Calculations on a neutral yttrium vacancy defect in Mg$_{3}$Y$_{3}$Pt$_{2}$Cu (P31m) (27-atom host supercell, chemical potentials taken from the elemental phases) with HSE06 (remark: doubtful: it includes the strain energy of another functional's geometry) yield a formation energy E$_{f}$ of 2.81 eV. With BEEF-vdW, we obtain for a neutral boron-on-sulfur antisite in Nb$_{4}$B$_{2}$SnS (P$\bar{6}$m2) (32-atom host supercell, chemical potentials taken from the elemental phases) (remark: doubtful: it includes the strain energy of another functional's geometry) a formation energy E$_{f}$ of 2.03 eV. Calculations on a neutral selenium-on-sulfur antisite (site 1 of 2) in TiSn$_{4}$S$_{2}$Se$_{8}$ (P3m1) (60-atom host supercell, chemical potentials taken from the elemental phases) with HSE06+D3(BJ) (remark: doubtful: it includes the strain energy of another functional's geometry) yield a formation energy E$_{f}$ of 0.19 eV. With MACE-MPA-0 (machine-learned potential), we obtain for a neutral germanium-on-tin antisite (site 1 of 4) in Sn$_{4}$Ge$_{11}$Si (P3m1) (48-atom host supercell, chemical potentials taken from the elemental phases) a formation energy E$_{f}$ of -0.10 eV. With r²SCAN, we obtain for a neutral tantalum-on-tungsten antisite in Ta$_{2}$V$_{3}$W (R$\bar{3}$m) (24-atom host supercell, chemical potentials taken from the elemental phases) a formation energy E$_{f}$ of 0.70 eV. Calculations on a neutral tantalum vacancy defect in TaWCr$_{4}$ (F$\bar{4}$3m) (24-atom host supercell, chemical potentials taken from the elemental phases) with SCAN+rVV10 yield a formation energy E$_{f}$ of 3.83 eV. Calculations on a neutral silver interstitial in Sr$_{2}$Pd$_{3}$AgBi$_{4}$ (P$\bar{4}$m2) (30-atom host supercell, chemical potentials taken from the elemental phases) with PBEsol yield a formation energy E$_{f}$ of 0.78 eV. With vdW-DF2, we obtain for a neutral tin vacancy defect (6-fold site) in Sn$_{2}$Ge$_{3}$SiN$_{8}$ (R3m) (28-atom host supercell, chemical potentials taken from the elemental phases) (remark: doubtful: it includes the strain energy of another functional's geometry) a formation energy E$_{f}$ of 3.24 eV.